Calculated properties

beta-Si3N4 [P63/m], O on N's site next to interstitial H, on the N site with 3 Si neighbours at a mean 1.74 Å, net spin 1 μB at charge -1 and 0 μB at charge -2, in a metastable form at charge -1 | DD-r2SCAN (remark: one charge is never the lowest (negative U); it has rearranged away from the named sites; the pair isn't bound at some charges) | transition level above valence band (-1/-2) 4.65 eV | transition level below conduction band (-1/-2) 2.31 eV
tetragonal strontium titanium oxide, Al incorporated on the Ti sublattice, spin-polarized, total moment 1 μB at charge state 0 and 0 μB at charge state -1 | DD-r2SCAN (remark: one charge is never the lowest (negative U); depends on the cell's size; the host itself traps this carrier about as well; may include a distortion of the host itself) | transition level above valence band (0/-1) 0.55 eV | transition level below conduction band (0/-1) 3.20 eV
HfZrO4 [Pc], interstitial N, net spin 1 μB at charge -2 and 0 μB at charge -3 | HSE06 (remark: one charge is never the lowest (negative U); the same atoms are lower as another defect) | transition level above valence band (-2/-3) 2.76 eV | transition level below conduction band (-2/-3) 2.86 eV
Al on W's site beside a vacancy of Se in free-standing monolayer 2H-WSe2 | r2SCAN+rVV10 with spin–orbit coupling (remark: such values missed their lab check) | transition level above valence band (+1/0) -0.15 eV | transition level below conduction band (+1/0) 1.57 eV | transition level relative to the vacuum level (+1/0) -5.24 eV | transition level above valence band (0/-1) 0.71 eV | transition level below conduction band (0/-1) 0.70 eV | transition level relative to the vacuum level (0/-1) -4.38 eV
m-hafnium dioxide, Ca incorporated on the Hf sublattice complexed with interstitial Cu, lowest-energy configuration for each charge state | DD-r2SCAN (remark: not checked against measurements) | transition level above valence band (0/-1) 3.71 eV | pressure coefficient of the transition level's height above the valence band (0/-1) 10 meV/GPa | pressure coefficient of the transition level's depth below the conduction band (0/-1) -2 meV/GPa
interstitial N inside the layer in free-standing monolayer InSe | r2SCAN+rVV10 (remark: such values missed their lab check) | transition level above valence band (+1/0) 0.14 eV | transition level below conduction band (+1/0) 1.93 eV | transition level relative to the vacuum level (+1/0) -6.12 eV | transition level above valence band (0/-1) 1.01 eV | transition level below conduction band (0/-1) 1.06 eV | transition level relative to the vacuum level (0/-1) -5.26 eV
alpha-aluminium oxide [R-3c, #167], C incorporated on the Al sublattice complexed with Mg incorporated on the Al sublattice, lowest-energy configuration for each charge state | r2SCAN (remark: its two charges lie on unlike sites or axes; not checked against measurements) | transition level above valence band (+1/0) 0.29 eV | pressure coefficient of the transition level's height above the valence band (+1/0) -8 meV/GPa | pressure coefficient of the transition level's depth below the conduction band (+1/0) 58 meV/GPa
luzonite AlGa3As4 [P-43m, #215], Mg incorporated on the Ga sublattice, chemically ordered alloy | DD-RSH-CAM + a hydrogenic model with r2SCAN's band mass (remark: this method missed its lab check) | transition level above valence band (0/-1) 0.04 eV | transition level below conduction band (0/-1) 1.85 eV
alpha-quartz silicon dioxide [P3_221, #154], S incorporated on the O sublattice complexed with Zr incorporated on the Si sublattice, spin-polarized, total moment 1 μB at charge state -1 and 0 μB at charge state -2 | DD-r2SCAN (remark: it has rearranged away from the named sites) | transition level above valence band (-1/-2) 9.21 eV | transition level below conduction band (-1/-2) 1.37 eV
rhombohedral YOF [R-3m], C on Y's site | r2SCAN with HSE06 band edges (remark: an unsure finite-size correction; the carriers may be the host's own; a charge may not be stable; the host's gap may be too narrow; this method missed its lab check) | transition level above valence band (-4/-5) 6.27 eV | transition level below conduction band (-4/-5) 0.37 eV
cubic diamond (carbon), substitutional Al complexed with substitutional Al, lowest-energy configuration for each charge state | r2SCAN (remark: the pair may not be bound) | transition level above valence band (0/-1) 3.33 eV | pressure coefficient of the transition level's height above the valence band (0/-1) 10 meV/GPa | pressure coefficient of the transition level's depth below the conduction band (0/-1) -4 meV/GPa
rhombohedral barium titanium oxide, Rh incorporated on the Ba sublattice | DD-RSH-CAM (remark: less sure for a partly filled d or f shell) | transition level above valence band (+3/+2) 0.93 eV | transition level below conduction band (+3/+2) 4.26 eV | transition level above valence band (+2/+1) 1.29 eV | transition level below conduction band (+2/+1) 3.90 eV | transition level above valence band (+1/0) 2.77 eV | transition level below conduction band (+1/0) 2.42 eV